Task: estimate the DFT (LDA) result for Ta4Cr2N3 (C2/m).
Answer: magnetization M 0.11 μB/atom

Q: What does PET-OMAD-S (machine-learned potential) give for tetragonal zirconium chromium antimonide (Zr10CrSb5) (I422, No. 97) (+2% uniaxial strain along [110])?
A: The V/N is 21.2 A^3/atom.

Task: estimate the DFT-PBE result for orthorhombic cobalt germanide (Co2Ge) (Pnma, No. 62).
Answer: electronic DOS in a window of about ±0.4 eV centered on the Fermi energy 1.011 states/eV per atom, spin polarisation near the Fermi level -17.55 % and highest spin moment of any atom 0.582 μB

Task: estimate the PBE+D3 result for cubic Ce1 O1 S1 (F-43m, No. 216).
Answer: calculated VBM–CBM gap 1.11 eV

Q: What does TPSS give for hexagonal Au1 B1 Si1 (P63/mmc, No. 194) (remark: doubtful: it includes the strain energy of another functional's geometry)?
A: The formation energy per atom is 0.47 eV per atom.

Task: estimate the DFT-PBE result for hexagonal lithium barium arsenide (LiBaAs) (P-6m2, No. 187) (-2.4% biaxial strain in the (0001) plane).
Answer: V/N 26.5 A^3/atom

Task: estimate the DFT (r2SCAN) result for B2 YZn (Pm-3m) (-2% biaxial strain in the (111) plane).
Answer: electronic DOS in a window of about ±0.2 eV centered on the Fermi energy 0.924 states/eV per atom, average vF 3.655 10⁵ m/s, total energy per atom referenced to zero strain 8.598 meV per atom and ⟨σ∥⟩ (tension positive) -3.146 GPa

Q: What does DFT-PBE give for NbRu (P4/mmm) (at 12 GPa)?
A: The electronic DOS in a window of about ±0.2 eV centered on the Fermi energy is 1.144 states/eV per atom and the average vF is 4.724 10⁵ m/s.